{"compound": "interstitial H in amorphous InGaZnO4 (cooled at 270 K/ps)", "method": "HSE06 (relaxed in HSE06)", "remark": "a learned potential made the glass; not checked against measurements; only 14 of 32 sites gave a value; in r2SCAN it would probably ionise first at some sites; a larger cell would probably lower r2SCAN's barrier at some sites", "standard deviation among sites of the lowest single-hop barrier for hydrogen hopping from a metal to a hydroxyl, charge state -1 [eV]": 0.45}
{"compound": "amorphous SiO2 with 4.1 OH per nm²", "system": "etch step (*O)2SiF(OH) + HF(g) + H2O(g) → (*O)SiF2(OH) + *OH + H2O(g) (HF breaking the Si-O back bond, with H2O as the proton's relay), at a site where one Si atom starts bonded to F at 1.59, O at 1.59, O at 1.61, O at 1.63 Å, 1.45 nm² cell", "method": "RPBE//r²SCAN+rVV10", "remark": "r2SCAN+rVV10 missed its lab check on barriers; one patch of a glass that a learned potential made; one site of one small amorphous model; the reference surface relaxed to a lower form; the surface is metastable, as it has a lower form", "E_a from an intermediate [eV]": 0.18, "energy of the TS referenced to the separated reactants [eV]": 0.05, "reverse activation barrier relative to an intermediate [eV]": 0.35}
{"compound": "Cl atom elimination from AuCl(N2) upon gas-phase electron capture to leave the Au(N2)⁻ anion", "method": "PBE0-D3(BJ)//ωB97X-D3(BJ)", "remark": "not checked against measurements", "reaction threshold energy from thermochemistry at 0 K [eV]": 2.09}
{"compound": "Pca2_1 HfO2 (001) slab in vacuum (6 cation layers)", "system": "polar axis c, with 1 × (O replaced by 2 Cl) on each face per 26 Å² cell, faces named by its polarization as cut", "method": "PBEsol on r²SCAN+rVV10 geometries", "remark": "not checked against measurements", "bulk energy of the parent phase with respect to monoclinic P21/c bulk [meV per cation]": 60.0}